## TiMoSe4 [P-6m2, #187], Sc replacing Mo, site fraction 1/4
PBE+D3(BJ) results
lattice constant a: 3.418 Å
c lattice constant: 12.32 Å
average distance from the dopant site to its 6 nearest neighbors: 2.634 Å
ΔV_atom/V_atom: 2.462 %

## ordered W0.5Mo0.5S2 [R3m, #160], In replacing Mo, site fraction 1/4
PBE+D3(BJ) results
lattice constant a: 3.226 Å
c lattice constant: 35.51 Å
average distance from the dopant site to its 6 nearest neighbors: 2.537 Å
ΔV_atom/V_atom: 2.977 %

## Hf4Co7Ge6 [Im-3m, #229]
DFT (PBEsol) results
lattice constant a: 7.759 Å

## orthorhombic GeS [Pnma], In substituting for Ge, 25% In
rev-vdW-DF2 results
lattice constant a: 10.92 Å
average distance from the dopant site to its 3 nearest neighbors: 2.715 Å

## Ga5As4Sb [Cm]
DFT-LDA results
lattice constant a: 6.999 Å
unit-cell edge length b: 4.047 Å
c lattice constant: 16.70 Å

## BiSb3Se3Te3 [Cm, #8]
PBE+D3(BJ) results
lattice constant a: 7.232 Å
unit-cell edge length b: 4.176 Å
c lattice constant: 19.46 Å

## face-centered cubic protactinium, substitutional Hf impurity, site fraction 1/27
r2SCAN meta-GGA results
lattice constant a: 4.644 Å
average distance from the dopant site to its 12 nearest neighbors: 3.264 Å
ΔV_atom/V_atom: -0.444 %

## GaAl2AsSb2 [P3m1]
DFT (PBE) results
lattice constant a: 4.288 Å
c lattice constant: 10.50 Å
crystal density: 4.393 g/cm³
mean nearest-neighbour distance: 2.587 Å
minimum nearest-neighbour distance: 2.494 Å